| formula | system | method | remark | result |
|---|---|---|---|---|
| Mo(OH)Cl$_4$ on Si-terminated hexagonal MoSi$_2$(10$\bar{1}$1) | - | r²SCAN+rVV10//rev-vdW-DF2 | the same calculation in rev-vdW-DF2 missed its lab check; the surface itself rearranges | energy of formation from Mo(s), HCl(g), H$_2$O(g) and H$_2$(g) -4.66 eV |
| Cl on O's site in amorphous InGaZnO4 | mean over sites, Fermi level at the conduction band minimum, against ½Cl2 and ½O2 | r²SCAN | a learned potential made the glass; not checked against measurements; some of its traps are shallow in r2SCAN, and may ionise in a larger cell | energy of formation for charge state -1 3.23 eV |
| NH adsorbed on the Ir(211) surface with 9.1 preadsorbed NH per nm² | surface cell area 1.09 nm² | rev-vdW-DF2 | this method missed its lab check on clean surfaces | formation energy w.r.t. NH$_3$(g) + H$_2$(g) 0.79 eV; adsorption energy relative to that on the clean surface (positive = destabilized) 1.22 eV |
| TiI₂ on Si/Ti-terminated Ti₅Si₃(0001) | - | optB88-vdW//rev-vdW-DF2 | the same calculation in rev-vdW-DF2 missed its lab check; some starts fell apart, so it may be short-lived | formation energy E$_f$ with respect to solid titanium and gaseous HI and H$_2$ -5.03 eV |
| CC(O)CC(C)O adsorbed on the Mo(321) surface | - | RPBE//rev-vdW-DF2 | the same calculation in rev-vdW-DF2 missed its lab check | formation energy w.r.t. CH$_4$(g) + H$_2$O(g) + H$_2$(g) 6.86 eV |
| adsorbed C atom on the mixed Al–Sc termination of Al$_3$Sc(111) in the presence of preadsorbed N (14.6 atoms nm⁻²) | surface cell area 1.16 nm² | rev-vdW-DF2 | this method missed its lab check on clean surfaces; the surface itself rearranges; the layer rearranges into a higher form than its reference, and a lower one may exist; the layer has a lower arrangement that the search missed; may include a further rebuilding of the surface | formation energy w.r.t. CH$_4$(g) + H$_2$(g) 0.68 eV |
| CH$_3$NC(CH$_3$)NCH adsorbed on the Cu(111) surface | - | optB88-vdW//rev-vdW-DF2 | the same calculation in rev-vdW-DF2 missed its lab check | formation energy w.r.t. CH$_4$(g) + NH$_3$(g) + H$_2$(g) 5.24 eV |
| Mo((CH3)3CN)2(NH) adsorbed on Mo/N-terminated β-Mo2N(001) | - | r²SCAN+rVV10//rev-vdW-DF2 | the same calculation in rev-vdW-DF2 missed its lab check | energy of formation from Mo(s), CH$_4$(g), NH$_3$(g) and H$_2$(g) 3.22 eV |